First-principles data

Mo(C₆H₆)(CO)₂ on the (110) surface of molybdenum / rev-vdW-DF2 / shortest bond from adsorbate Mo to surface Mo: 2.57 Å / shortest bond from adsorbate C to surface Mo: 2.09 Å / shortest bond from adsorbate O to surface Mo: 2.13 Å / longest Mo-C bond length within the adsorbate: 2.37 Å / longest C-C bond length within the adsorbate: 1.43 Å / C-O bond length within the adsorbate: 1.37 Å
MoO(HCl)N adsorbate on the mixed molybdenum/nitrogen termination of beta-Mo₂N(001) / rev-vdW-DF2 (remark: some starts fell apart, so it may be short-lived) / shortest bond from adsorbate Mo to surface Mo: 2.56 Å / shortest bond from adsorbate N to surface Mo: 2.10 Å / shortest bond from adsorbate O to surface Mo: 2.03 Å / Mo-Cl bond length within the adsorbate: 2.49 Å / Cl-H bond length within the adsorbate: 1.34 Å / Mo-N bond length within the adsorbate: 1.81 Å
MoOI adsorbed on the Si-terminated (10-11) surface of hexagonal MoSi₂ / rev-vdW-DF2 / shortest bond from adsorbate Mo to surface Mo: 2.40 Å / shortest bond from adsorbate Mo to surface Si: 2.41 Å / shortest bond from adsorbate I to surface Si: 2.88 Å / shortest bond from adsorbate O to surface Si: 1.70 Å / shortest bond from adsorbate O to surface Mo: 2.17 Å / Mo-I bond length within the adsorbate: 2.79 Å